First-principles data

formula & system & theory & remark & result \\
\hline
CH$_{3}$C(CH$_{2}$)CH$_{3}$* → CH$_{3}$C(CH$_{2}$)CH$_{2}$* + H* on Ru(10$\bar{1}$1) & - & RPBE//rev-vdW-DF2 & - & E$_{TS}$ − E$_{IS}$, with the adsorbed reactant as initial state 0.35 eV; transition-state level on the energy profile, with the gas-phase reactant as zero 0.00 eV \\
reaction NbCp2* → Nb(cyclo[CCHCHCHCH])(Cp)* + H* on Si-terminated NbSi2(10-12) & - & rev-vdW-DF2 & this method missed its lab check & E$_{TS}$ − E$_{IS}$, with the adsorbed reactant as initial state 0.27 eV \\
surface reaction cyclo[C(CHCH)CHCHCHCH](ads) → cyclo[C(CHCH)CCHCHCH](ads) + H(ads) on Ir(211) & - & rev-vdW-DF2 & this method missed its lab check & E$_{TS}$ − E$_{IS}$, with the adsorbed reactant as initial state 0.80 eV \\
elementary step SiH$_{3}$SiH$_{2}$SiH$_{2}$* + * → SiH$_{3}$SiH$_{2}$* + SiH$_{2}$* on Si-terminated TaSi$_{2}$(10$\bar{1}$2) & - & rev-vdW-DF2 & this method missed its lab check & E$_{TS}$ − E$_{IS}$, with the adsorbed reactant as initial state 0.55 eV \\
MoO(C$_{6}$H$_{6}$)* → Mo(C$_{6}$H$_{6}$)* + O* on Mo(321) & - & RPBE//rev-vdW-DF2 & only an estimate, as no saddle converged & E$_{TS}$ − E$_{IS}$, with the adsorbed reactant as initial state 0.69 eV \\
dissociation of adsorbed SiH$_{2}$CH$_{3}$ into adsorbed CH$_{3}$ and SiH$_{2}$ on the Si-terminated (112) surface of tetragonal MoSi$_{2}$ & - & r2SCAN+rVV10//rev-vdW-DF2 & the same calculation in rev-vdW-DF2 missed its lab check; only an estimate, as no saddle converged & E$_{TS}$ − E$_{IS}$, with the adsorbed reactant as initial state 0.89 eV \\
acetylacetonate transfer from adsorbed Al(CH$_{3}$CH(CH$_{2}$)CH$_{3}$)(acac) to the Al/Co-terminated CoAl(110) surface leaving adsorbed Al(CH$_{3}$CH(CH$_{2}$)CH$_{3}$) & acac: acetylacetonate & optB88-vdW//rev-vdW-DF2 & the same calculation in rev-vdW-DF2 missed its lab check; the program warned about an electronic state; the saddle has no imaginary mode on a rigid slab; DFT didn't follow the whole path & E$_{TS}$ − E$_{IS}$, with the adsorbed reactant as initial state 0.91 eV \\
loss of iodine from Al(CH$_{3}$CH(CH$_{2}$)CH$_{3}$)2I* to form Al(CH$_{3}$CH(CH$_{2}$)CH$_{3}$)2* and I* on aluminum-terminated Al$_{3}$Ta(110) & - & optB88-vdW//rev-vdW-DF2 & the same calculation in rev-vdW-DF2 missed its lab check; a lower path, on which other bonds change too, may exist & E$_{TS}$ − E$_{IS}$, with the adsorbed reactant as initial state 0.54 eV; transition-state level on the energy profile, with the gas-phase reactant as zero -1.18 eV \\
SiH$_{2}$F* → SiH$_{2}$* + F* on W(110) & - & r2SCAN+rVV10//rev-vdW-DF2 & the same calculation in rev-vdW-DF2 missed its lab check & E$_{TS}$ − E$_{IS}$, with the adsorbed reactant as initial state 0.80 eV \\
reaction Mo(N(CH3)2)2* → Mo(N(CH3)2)* + N(CH3)2* on Mo/N-terminated β-Mo2N(001) & - & optB88-vdW//rev-vdW-DF2 & the same calculation in rev-vdW-DF2 missed its lab check; the saddle has no imaginary mode on a rigid slab; an earlier saddle may be higher & E$_{TS}$ − E$_{IS}$, with the adsorbed reactant as initial state 1.17 eV \\
CCHCHCCHC(ads) → CCHCHC(ads) + CHC(ads) on C54-phase TiSi$_{2}$(111) with Si termination & - & RPBE//rev-vdW-DF2 & the surface itself rearranges & E$_{TS}$ − E$_{IS}$, with the adsorbed reactant as initial state 1.89 eV \\
reaction Ni(acac)2* → Ni(CH3C(O)CHC(CH2)O)(acac)* + H* on Ni/Si-terminated NiSi(111) precovered with 2.6 Si per nm² & 1.54 nm² cell, acac: acetylacetonate & rev-vdW-DF2 & this method missed its lab check on clean surfaces' barriers & E$_{TS}$ − E$_{IS}$, with the adsorbed reactant as initial state 1.21 eV; transition-state level on the energy profile, with the gas-phase reactant as zero -0.48 eV \\
the reaction TaNBr2* → TaNBr* + Br* on N-terminated ε-TaN(10-11) & - & optB88-vdW//rev-vdW-DF2 & the same calculation in rev-vdW-DF2 missed its lab check & E$_{TS}$ − E$_{IS}$, with the adsorbed reactant as initial state 0.38 eV \\
the reaction CHC(CF3)O* → CC(CF3)O* + H* on Rh(211) & - & optB88-vdW//rev-vdW-DF2 & the same calculation in rev-vdW-DF2 missed its lab check & E$_{TS}$ − E$_{IS}$, with the adsorbed reactant as initial state 0.19 eV \\
loss of one F atom from adsorbed SiF$_{2}$ to the surface, forming SiF* and F*, on Si-terminated CoSi$_{2}$(111) & - & r2SCAN+rVV10//rev-vdW-DF2 & the same calculation in rev-vdW-DF2 missed its lab check & E$_{TS}$ − E$_{IS}$, with the adsorbed reactant as initial state 1.12 eV; transition-state level on the energy profile, with the gas-phase reactant as zero -1.45 eV \\
the reaction SiH2N(CH3)2* → SiHN(CH3)2* + H* on Si-terminated PtSi(011) (axes b < a < c) & - & rev-vdW-DF2 & this method missed its lab check & E$_{TS}$ − E$_{IS}$, with the adsorbed reactant as initial state 0.97 eV \\